compound, space group, case, functional, result
V5W3Pd4, I4mm, ordered I4mm structure with 67% unlike-atom pairs, r2SCAN+SOC, DOS near EF (about ±0.4 eV) 0.760 states/eV per atom
ordered Ba0.5Sr0.5MgAg, Cmcm, -, r²SCAN, DOS near EF (about ±0.4 eV) 0.635 states/eV per atom; energy relative to the Fmm2 ordering 0.143 meV/atom
Sn2GePb5, Imm2, -, r2SCAN+SOC, DOS near EF (about ±0.4 eV) 0.172 states/eV per atom
LaCuN3, R-3m, at the lattice parameters of LaCuO3, AM05, DOS near EF (about ±0.4 eV) 0.698 states/eV per atom
Ba2SrCu3As3, R32, -0.5% axial strain in the [11-20] direction, r²SCAN, DOS near EF (about ±0.4 eV) 0.226 states/eV per atom; energy difference ΔE with respect to the unstrained lattice 0.230 meV/atom; uniaxial normal stress (compression negative) -0.573 GPa
Mn2IrCo2CuAl2, P-4m2, ordered P-4m2 structure with 100% unlike-atom pairs, GGA-PBEsol, DOS near EF (about ±0.4 eV) 0.576 states/eV per atom; spin polarization around the Fermi energy 22.64 %; maximum site-projected spin moment 3.019 μ_B
W5Te8, C2/m, -1.5% axial strain in the [001] direction, GGA-PBEsol, DOS near EF (about ±0.4 eV) 0.544 states/eV per atom; energy difference ΔE with respect to the unstrained lattice 2.144 meV/atom; uniaxial normal stress (compression negative) -2.028 GPa
Mn4CoNi3, Fmm2, -, r²SCAN, DOS near EF (about ±0.4 eV) 0.758 states/eV per atom; maximum site-projected spin moment 3.674 μ_B
Hf3Ir4Si4, Immm, -, r²SCAN, DOS near EF (about ±0.4 eV) 0.398 states/eV per atom
Ag2CuSnTe4, Aem2, -, DFT-LDA, DOS near EF (about ±0.4 eV) 0.473 states/eV per atom
Ga2BN2Sb, P3m1, -, HSE, DOS near EF (about ±0.4 eV) 0.085 states/eV per atom
In9SnBi2, P4/mmm, (001) in-plane biaxial strain of -1%, GGA-PBEsol, DOS near EF (about ±0.4 eV) 0.492 states/eV per atom